Simulation summary

reaction Ru(Me-amd)2* → Ru(Me-amd)* + Me-amd* on Ru(10-11), Me-amd: N,N'-dimethylacetamidinate | RPBE//rev-vdW-DF2 (remark: this method puts whole depositions too far uphill) | ΔE of reaction with adsorbates at infinite separation: -0.09 eV